Computed values

Formula, Symmetry, Case, Method, Remark, Result
Mg₂Ag₆B, Fm-3m, -, DFT (PBEsol), -, density of states within about 0.2 eV of the Fermi level 0.248 states/eV per atom
RuCuBi₂O₆, R3, -, PBEsol+SOC, not the ground state; doubtful: the cell's symmetry or starting geometry may have kept it from a lower structure, density of states within about 0.2 eV of the Fermi level 0.595 states/eV per atom; largest spin moment on one atom 0.703 μB
TaCo4Al5, P4/mmm, -, DFT (LDA), -, density of states within about 0.2 eV of the Fermi level 0.498 states/eV per atom
NiAg₇, Fm-3m, -, DFT (r2SCAN), -, density of states within about 0.2 eV of the Fermi level 0.279 states/eV per atom
AuPd2Sn, I-4m2, -, mBEEF, -, density of states within about 0.2 eV of the Fermi level 0.396 states/eV per atom; mean Fermi velocity 7.699 10⁵ m/s
La₂GaSi₂Ge, P-6m2, fixed La₂GaAl₂Ge cell, HSEsol+SOC, -, density of states within about 0.2 eV of the Fermi level 0.515 states/eV per atom
Co₂TaSi₂, I4/mmm, -, DFT (LDA), -, density of states within about 0.2 eV of the Fermi level 0.470 states/eV per atom
Ta3Al5, Cmmm, -, WC, -, density of states within about 0.2 eV of the Fermi level 0.493 states/eV per atom
V₂Co, I4/mcm, -, rVV10, -, density of states within about 0.2 eV of the Fermi level 1.171 states/eV per atom
Y₂Co₂RhGe, C2/m, -, vdW-DF3-opt2, -, density of states within about 0.2 eV of the Fermi level 0.856 states/eV per atom
La₂Ru₄ZnSn₃, P-4m2, -, hybrid DFT (HSE06), -, density of states within about 0.2 eV of the Fermi level 0.325 states/eV per atom
Hg3Bi2I2, P-1, -, HSE06+D3(BJ), -, density of states within about 0.2 eV of the Fermi level 0.057 states/eV per atom
PtAl₄, R-3m, fixed NiAl₄ cell, HISS, -, density of states within about 0.2 eV of the Fermi level 0.254 states/eV per atom
Pb₃Be₂S₅, R-3m, -, DFT (r2SCAN), -, density of states within about 0.2 eV of the Fermi level 0.067 states/eV per atom
MoSi, Cmcm, -, hybrid DFT (HSE06), -, density of states within about 0.2 eV of the Fermi level 0.264 states/eV per atom; mean Fermi velocity 4.394 10⁵ m/s
NbReSSe₃, P3m1, -, DFT (PBEsol), -, density of states within about 0.2 eV of the Fermi level 0.722 states/eV per atom; spin polarisation near the Fermi level 6.08 %; largest spin moment on one atom 0.215 μB
La₂NiSi, R3m, -, DFT (PBEsol), -, density of states within about 0.2 eV of the Fermi level 0.647 states/eV per atom; mean Fermi velocity 2.975 10⁵ m/s; shear modulus (Hill average) 36.84 GPa; Young's modulus (Hill average) 90.34 GPa; elastic constant C11 132.1 GPa; elastic constant C12 48.45 GPa
Ga4AlN2As3, R3m, "+1% biaxial strain in the (0001) plane, other dimensions held", DFT (r2SCAN), -, "density of states within about 0.2 eV of the Fermi level 0.092 states/eV per atom; energy relative to the unstrained cell 2.297 meV/atom; mean in-plane stress, positive in tension 1.999 GPa"
MgAlIn₂, I-4m2, -3% isotropic strain within the (001) plane, LAK, -, "density of states within about 0.2 eV of the Fermi level 0.372 states/eV per atom; mean Fermi velocity 13.90 10⁵ m/s; mean in-plane stress, positive in tension -1.192 GPa"
Zr₂VAl₃, R-3m, uniaxial [0001] strain of +1.2%, TM, -, density of states within about 0.2 eV of the Fermi level 0.875 states/eV per atom; spin polarisation near the Fermi level -7.79 %; largest spin moment on one atom 0.640 μB
B2 nickel monoaluminide, Pm-3m, shear strain of +3% between the [110] and [001] directions, hybrid DFT (HSE06), -, density of states within about 0.2 eV of the Fermi level 0.299 states/eV per atom; mean Fermi velocity 9.648 10⁵ m/s; energy relative to the unstrained cell 4.046 meV/atom; shear stress 3.675 GPa
vanadium digermanide, I4/mmm, shear strain of +5.4% between the [001] and [110] directions, HSE12s+SOC, -, density of states within about 0.2 eV of the Fermi level 0.328 states/eV per atom; mean Fermi velocity 6.247 10⁵ m/s; energy relative to the unstrained cell 20.86 meV/atom; shear stress 8.822 GPa
Sc₂AsTe, R-3m, -, AM05, -, density of states within about 0.2 eV of the Fermi level 0.453 states/eV per atom; mean Fermi velocity 4.766 10⁵ m/s
IrNiCu, I4mm, external pressure of 10 GPa, DFT (PBEsol), -, density of states within about 0.2 eV of the Fermi level 1.246 states/eV per atom; mean Fermi velocity 2.752 10⁵ m/s
PtCd₃, P4/mmm, fixed PtAu₃ cell, HSE12s, -, density of states within about 0.2 eV of the Fermi level 0.268 states/eV per atom
YPdZnGe2, I-4m2, -, DFT (PBEsol), -, density of states within about 0.2 eV of the Fermi level 0.203 states/eV per atom; shear modulus (Hill average) 49.74 GPa; Young's modulus (Hill average) 129.8 GPa; elastic constant C11 168.1 GPa; elastic constant C12 66.23 GPa; elastic constant C13 86.90 GPa
Hf₂NbMo₃, R-3m, -, DFT (PBEsol), -, density of states within about 0.2 eV of the Fermi level 0.579 states/eV per atom; shear modulus (Hill average) 70.01 GPa; Young's modulus (Hill average) 187.7 GPa; elastic constant C11 299.2 GPa; elastic constant C12 154.4 GPa; elastic constant C13 140.7 GPa
Mg₂CuSi₂, P4/mbm, -, mBEEF, -, density of states within about 0.2 eV of the Fermi level 0.365 states/eV per atom
In₃NAsSb, P3m1, "uniaxial ε_[1-100] = +1%, ε⊥ = 0", optB86b-vdW, -, density of states within about 0.2 eV of the Fermi level 0.178 states/eV per atom
Au₂CrO₂, P-3m1, +1% isotropic strain within the (0001) plane, HISS, doubtful, density of states within about 0.2 eV of the Fermi level 0.150 states/eV per atom
PtTe, R-3m, -1.2% uniaxial strain along [1-100], DFT (LDA), -, density of states within about 0.2 eV of the Fermi level 0.470 states/eV per atom; mean Fermi velocity 7.881 10⁵ m/s
BaCu₂GaGe, I-4m2, -, DFT (r2SCAN), -, "density of states within about 0.2 eV of the Fermi level 0.484 states/eV per atom; Drude plasma energy (mean over directions) 5.137 eV; Drude plasma energy (in the basal plane) 5.850 eV; Drude plasma energy (along c) 3.274 eV; resistivity times mean free path, ρλ (mean over directions) 13.34 10⁻¹⁶ Ω m²; resistivity times mean free path, ρλ (in the basal plane) 10.42 10⁻¹⁶ Ω m²"